First-principles data

Cd2MgS3 (Cmc2_1); HSE06; calculated band gap: 2.94 eV
NScTi2 (Cmmm), interstitial H (H_i); PBEsol; binding energy of one added H atom: 1.08 eV; volume that one added H atom takes up: 0.9 Å³; change of the cell's net moment with one H atom added: 0.00 μB
Ge15Se8TcTe8 (P1); r²SCAN; volume: 25.6 Å³/atom
AuBe5-type HfNi5; r²SCAN; largest atomic moment: 0.64 μB; magnetisation: 0.24 T; size of the spin polarisation at Fermi level: 59 %; lead of parallel spins over the best other order: 51 meV per magnetic atom